Computed values

crystal; system; functional; remark; (+2/+1) charge transition level above the VBM of orthorhombic Hf0.5Zr0.5O2 [eV]
O vacancy near the o-Hf0.5Zr0.5O2(100)/a-SiO2 interface; interface 2, 1.8 Å deep in orthorhombic Hf0.5Zr0.5O2, 1 bonds to Hf and 2 to Zr; HISS; "one site in one model; not converged with the cell's size; the same calculation in HSE06 missed its lab check"; 4.42